DFT results

At the rev-vdW-DF2//r2SCAN+rVV10 level, dichlorobis(cyclopentadienyl)hafnium adsorbed on a full inhibitor layer of (dimethylamino)trimethylsilane (bound by SiMe3(NMe2) → SiC5H14N* + ½ H2; 1.9 per nm²) on clean ruthenium (0001) surface (A = 1.57 nm² per cell) (remark: not checked against measurements) shows a molecular adsorption energy (negative if bound) of -0.49 eV.

At the RPBE//r2SCAN+rVV10 level, trimethylaluminium adsorbed on bare Cu(111) (0.88 nm² cell) (remark: not checked against measurements) shows a molecular adsorption energy (negative if bound) of 0.38 eV.